Within DFT-r2SCAN, AlPdScZn in F-43m is found to have an interband ε2 (0.5 eV) of 19, an interband ε2 (0.75 eV) of 20, an interband ε2 (1 eV) of 16, an interband ε2 (1.25 eV) of 37, an interband ε2 (1.5 eV) of 34 and an interband ε2 (2 eV) of 12.
Ga2SnY in P4/mmm was studied in DFT-r2SCAN, where its interband ε2 (0.5 eV) equals 76, its interband ε2 (0.75 eV) equals 48, its interband ε2 (1 eV) equals 34, its interband ε2 (1.25 eV) equals 34, its interband ε2 (1.5 eV) equals 32 and its interband ε2 (2 eV) equals 28.